V2SiO4 [Imma] by r2SCAN → calculated VBM–CBM gap 1.62 eV
YOs4Si2 [P42/mnm] by r2SCAN → calculated VBM–CBM gap 0.00 eV
Co3Si5P [P-3m1] by r2SCAN → calculated VBM–CBM gap 0.00 eV
Ta8CoSi3 [P4/nnc] by r2SCAN → calculated VBM–CBM gap 0.00 eV
La2Y2O5(O2) [C2/m] by r2SCAN → calculated VBM–CBM gap 4.02 eV